Simulation summary

Q: What does PBE give for Zr3Ru3P2S in P-62m?
A: The atomic volume is 15.3 Å³/atom.

Q: What does r²SCAN give for ScTaO4 in I-4m2?
A: The calculated band gap is 3.25 eV.

Task: estimate the r²SCAN result for Ga3PSe3 in Pc.
Answer: calculated minimum direct band gap 1.34 eV

Task: estimate the PBE result for CaScSbTe in R3m.
Answer: magnetic moment per atom 0.00 Bohr magnetons per atom

Q: What does r²SCAN+U give for TlCr3O8 in C2/m?
A: The largest site-resolved magnetic moment is 2.30 μB, the saturation magnetisation μ_0M_s is 0.00 T and the min(E_non-FM) − E_FM is -6 meV per magnetic atom.

Task: estimate the r²SCAN result for TaNiB in P-62m.
Answer: mass density 12.73 g/cm³, formation energy ΔE_cp relative to the most competing phases 72 meV/atom, E_coh 6.87 eV/atom and density of states at the Fermi energy 0.27 per eV per atom

Q: What does r²SCAN give for ScNbO4 in P21/c?
A: The mass density is 4.70 g/cm³, the formation energy ΔE_cp relative to the most competing phases is 38 meV/atom and the E_coh is 6.96 eV/atom.

Task: estimate the PBE result for RhPS in Pmn21.
Answer: magnetic moment per atom 0.00 Bohr magnetons per atom

Task: estimate the PBEsol+DMFT at 600 K with a fixed double counting result for YCu2O4 in I41/a (double counting: fixed, kelvin: 600).
Answer: percentage of magnetic-ion-derived states at the poorer edge of the DMFT gap E_g, reported as 0 if E_g is zero or set by a wide band 0.0 %

Q: What does r²SCAN give for Mn6Be7 in R-3m?
A: The atomic volume is 10.3 Å³/atom.

Task: estimate the r²SCAN result for MnOsAl in P-1.
Answer: mass density 11.08 g/cm³, E_coh 5.34 eV/atom and density of states at the Fermi energy 0.287 per eV per atom

Task: estimate the r²SCAN+rVV10 result for La2C6Sb in R-3m.
Answer: atomic volume 15.9 Å³/atom

Task: estimate the r²SCAN+U result for FeCrF7 in Imma.
Answer: mass density 3.23 g/cm³ and formation energy ΔE_cp relative to the most competing phases 27 meV/atom

Task: estimate the PBE result for Mg2(PO4)(OH) in P-1.
Answer: mass density 2.64 g/cm³, formation energy ΔE_cp relative to the most competing phases 7 meV/atom and E_coh 5.07 eV/atom
As measured, Mg2(PO4)(OH) (holtedahlite, P31m) has a density of 2.94 g/cm³.

Task: estimate the isotropic Eliashberg theory in PBEsol result for NbO in Pm-3m.
Answer: superconducting T_c within the isotropic approximation to Eliashberg theory 1.4 K
Experiment gives NbO (Pm-3m) a superconducting temperature of 1.25 K (NaCl type with ordered vacancies, broad transition).

Task: estimate the r²SCAN+U+rVV10 result for TlMnO2 in C2/m.
Answer: largest site-resolved magnetic moment 3.36 μB, saturation magnetisation μ_0M_s 0.00 T and min(E_non-FM) − E_FM -30 meV per magnetic atom

Q: What does r²SCAN give for Sc2AlSiB2C2 in P3m1?
A: The shear modulus G is 144 GPa and the E is 339 GPa.

Task: estimate the r²SCAN+rVV10 result for RaBr2 in P42/mnm.
Answer: atomic volume 48.8 Å³/atom

Q: What does PBE give for SnF4 in C2/c?
A: The magnetic moment per atom is 0.00 Bohr magnetons per atom.

Task: estimate the r²SCAN result for LaOsC2 in Cc.
Answer: atomic volume 15.1 Å³/atom

Q: What does r²SCAN+rVV10 give for LiBa2SrN in Cmcm?
A: The E_f is -0.40 eV/atom.

Q: What does r²SCAN+rVV10 give for La2BiSb in R-3m?
A: The mass density is 7.10 g/cm³, the formation energy ΔE_cp relative to the most competing phases is 0 meV/atom, the E_coh is 4.86 eV/atom and the density of states at the Fermi energy is 0.08 per eV per atom.

Q: What does r²SCAN+rVV10 give for BaSrHg2O4 in C2/m?
A: The mass density is 6.64 g/cm³, the formation energy ΔE_cp relative to the most competing phases is 6 meV/atom and the E_coh is 3.96 eV/atom.

Q: What does r²SCAN+U give for RbNiCrF6 in F-43m?
A: The calculated band gap is 3.50 eV.

Task: estimate the PBE result for Sc6OsPd2 in P-62m.
Answer: magnetic moment per atom 0.00 Bohr magnetons per atom

Task: estimate the HSE06 result for Rb2MgHgF6 in Fm-3m.
Answer: calculated minimum direct band gap 5.15 eV

Q: What does r²SCAN give for CsSmSn in P4/nmm?
A: The E_f is -0.51 eV/atom.

Q: What does r²SCAN+rVV10 give for Na5WO4N in Cmc21?
A: The magnetic moment per atom is 0.00 Bohr magnetons per atom.

Task: estimate the PBE result for Sc2NiSi2 in C2/m.
Answer: mass density 4.18 g/cm³, formation energy ΔE_cp relative to the most competing phases 8 meV/atom, E_coh 5.29 eV/atom and density of states at the Fermi energy 0.77 per eV per atom

Q: What does r²SCAN+rVV10 give for bertrandite Be4Si2O7(OH)2?
A: The E_f is -2.71 eV/atom.

Q: What does HSE06 give for SbOF in P212121?
A: The calculated band gap is 4.89 eV.

Task: estimate the r²SCAN+rVV10 with independent particles and HSE06's gap, at long wavelengths result for BaCu2ThSe4 in C2/m (gap: HSE06, wavelength: 589, thickness: 500).
Answer: long-wavelength refractive index (IPA) 2.64 and static birefringence Δn (IPA) 0.107